Simulation summary

ordered Mg<sub>1.5</sub>Cd<sub>0.5</sub>Cu<sub>3</sub>Ga [P3m1, trigonal] | r2SCAN meta-GGA | D<sub>calc</sub>: 6.712 g/cm^3 | avg. NN distance r<sub>NN</sub>: 2.590 angstrom | cell parameter a: 5.062 angstrom | unit-cell parameter c: 7.871 angstrom | average distance d<sub>avg</sub> from Mg to the 16 nearest atoms: 2.949 angstrom | average distance d<sub>avg</sub> from Cd to the 16 nearest atoms: 2.952 angstrom
Ba<sub>3</sub>OsRu<sub>2</sub>Rh<sub>3</sub>P<sub>6</sub> [F222, orthorhombic] | r2SCAN meta-GGA | D<sub>calc</sub>: 7.194 g/cm^3 | avg. NN distance r<sub>NN</sub>: 2.543 angstrom | cell parameter a: 5.633 angstrom | b-axis lattice constant: 12.60 angstrom | unit-cell parameter c: 16.90 angstrom | average distance d<sub>avg</sub> from Ru to the 4 nearest atoms: 2.330 angstrom
As<sub>3</sub>SbSe<sub>2</sub>Te<sub>4</sub> [Cm, monoclinic] | HSE06+D3 | D<sub>calc</sub>: 6.253 g/cm^3 | avg. NN distance r<sub>NN</sub>: 2.655 angstrom
CdHg3S4 [Pm-3m] | r2SCAN meta-GGA | D<sub>calc</sub>: 8.342 g/cm^3 | avg. NN distance r<sub>NN</sub>: 2.757 angstrom | cell parameter a: 5.514 angstrom | average distance d<sub>avg</sub> from Cd to the 6 nearest atoms: 2.757 angstrom | average distance d<sub>avg</sub> from Hg to the 6 nearest atoms: 2.757 angstrom